Calculated properties

Sn1 V1 (I4/mmm), (001) face, slab thickness = 7.4 Å by rSCAN (remark: doubtful) => average DOS within approximately ±0.2 eV of the Fermi level 0.812 states/eV per atom
Mg1 S4 Y8 (I4/m), (101) face, slab thickness = 11.0 Å by DFT-r2SCAN => average DOS within approximately ±0.2 eV of the Fermi level 0.787 states/eV per atom
Sc4PtNi2Au (R-3m) by MVS => average DOS within approximately ±0.2 eV of the Fermi level 0.622 states/eV per atom
Ba1 Bi1 Li1 (P6₃/mmc) by sX-LDA => calculated direct gap E_g,dir 0.783 eV
Ag1 Cu2 Ru1 (P3m1), (112̄0) face, slab thickness = 5.3 Å by BEEF-vdW (remark: doubtful: it includes the strain energy of another functional's geometry) => E_surf 1.42 J/m^2
Co6Pd (I4/mmm), (100) surface, 3.8 Å film by vdW-DF => average DOS within approximately ±0.2 eV of the Fermi level 1.360 states/eV per atom, spin polarisation near the Fermi level -79.15 %, largest atomic spin magnetic moment 1.956 μB
Co3 Ge2 Zn2 (R3̄m) by DFT-PBEsol (remark: without LO-TO splitting) => top zone-centre optical mode 301 cm^-1
N3 Zr4 (P1̄), substitutional hafnium on the zirconium site (HfZr) (5-fold site), substituted fraction x = 1/16 by HISS => average DOS within approximately ±0.4 eV of the Fermi level 0.307 states/eV per atom
Lu2 S2 Te1 (Immm), (010) face, slab thickness = 10.4 Å by DFT-HSE06 => valence band maximum below the vacuum level 6.09 eV
ZrNbRu2 (Fm-3m), (110) surface, 9.0 Å film by DFT-r2SCAN => avg. NN distance r_NN 2.663 angstrom, slab thickness d between the centres of the outermost atoms 7.230 angstrom, closest atom–atom distance 2.552 angstrom
Ge2 Hf1 Ta2 Ti1 (I4mm), (100) face, slab thickness = 5.7 Å by DFT-HSE06 => calculated electronic band gap 0.00 eV
Ga4 Ir1 La2 Mg1 Rh2 (I2₁2₁2₁) by DFT-r2SCAN => cell volume per atom 19.6 Å3/atom
Ag1 Ni1 Zr4 (P4/mcc), (101) face, slab thickness = 4.1 Å by WC => vacuum work function 3.07 eV
Ge3 La2 Sn1 Zn4 (C222), substitutional aluminum on the germanium site (AlGe) (4-fold site), substituted fraction x = 1/9 by DFT-r2SCAN (remark: doubtful: it includes the strain energy of another functional's geometry) => energy of substitution -0.25 eV
I4 Li1 Sc1 (C2/m) by LDA (VWN) (remark: doubtful) => effective mass of electrons 1.18 m₀
MnCl2Br2 (P-1), neutral Cl vacancy, 30-atom cell by rVV10 => total magnetization of the cell 19 μB, largest atomic spin magnetic moment 3.444 μB
Co2 Fe6 Ni3 Pd1 (P2/m) by DFT-HSE06 => average DOS within approximately ±0.4 eV of the Fermi level 0.391 states/eV per atom, spin polarisation near the Fermi level -49.40 %, largest atomic spin magnetic moment 3.296 μB
ordered Hf₀.₇₅Ti₀.₂₅Se₂ (P2/m) by r2SCAN+D3(BJ) => E_form -1.48 eV per atom
C2 In1 Nb4 Ni1 (P6̄m2), (112̄0) face, slab thickness = 6.2 Å by SG4 => average DOS within approximately ±0.2 eV of the Fermi level 0.666 states/eV per atom
Pd7InSb2As2 (C2/m) by PET-OMAD-S (machine-learned potential) => bulk modulus 113 GPa
Al1 Cu1 Pt1 (F4̄3m), (110) face, slab thickness = 6.1 Å by vdW-DF-cx => average DOS within approximately ±0.2 eV of the Fermi level 0.316 states/eV per atom
Al1 Cr1 (Fd3̄m), substitutional iron on the chromium site (FeCr), substituted fraction x = 1/16 by DFT (LDA) (remark: doubtful) => total magnetization of the cell 2 μB, largest atomic spin magnetic moment 1.426 μB
Co3 Cu1 Ru1 (R3m), (112̄0) face, slab thickness = 6.3 Å by DFT-PBEsol => total magnetic moment per atom 1.05 μB per atom
Ca1 Mg2 Pd9 (P4/mmm), neutral calcium-on-palladium antisite (CaPd) (site 2 of 4), 24-atom cell, μ_i = μ_i(pure element) by MACE-MPA-0 (machine-learned potential) => formation enthalpy -0.81 eV
C1 V3 (Cmcm) by HISS => average DOS within approximately ±0.2 eV of the Fermi level 0.341 states/eV per atom
Au1 Cu1 Sn2 (P3m1), substitutional antimony on the tin site (SbSn) (site 1 of 8), substituted fraction x = 1/24 by DFT (LDA) (remark: doubtful: it includes the strain energy of another functional's geometry) => energy of substitution 0.31 eV
ordered Cs₀.₂Rb₀.₈Br (I4/mmm), (110) face, slab thickness = 10.4 Å by vdW-DF-C09 => calculated direct gap E_g,dir 4.418 eV
Al3 Pt1 Ta2 (P6₃/mmc) by DFT (LDA) (remark: doubtful: it includes the strain energy of another functional's geometry) => E_form -0.62 eV per atom
F6 Sc1 V1 (Fm3̄m), neutral scandium-on-vanadium antisite (Sc_V), 32-atom host supercell by DFT-HSE06 => total magnetization of the cell 6 μB, largest atomic spin magnetic moment 1.867 μB
Mo1 Nb1 S1 Se3 (Pmm2), substitutional tellurium on the sulfur site (TeS), substituted fraction x = 1/4 by r2SCAN+D3(BJ) => average DOS within approximately ±0.4 eV of the Fermi level 0.479 states/eV per atom
Ir1 Pd3 Pt4 (I4/mmm), (100) face, slab thickness = 5.8 Å by DFT (LDA) (remark: doubtful: it includes the strain energy of another functional's geometry) => E_surf 2.69 J/m^2
Au5 Cu3 (P4/mmm) by MACE-MPA-0 (machine-learned potential) => shear modulus (VRH average) 28.04 GPa, isotropic Young's modulus in the Voigt–Reuss–Hill (VRH) scheme 78.54 GPa, single-crystal elastic constant C11 166.2 GPa, single-crystal elastic constant C12 107.5 GPa, single-crystal elastic constant C13 123.4 GPa, single-crystal elastic constant C33 141.8 GPa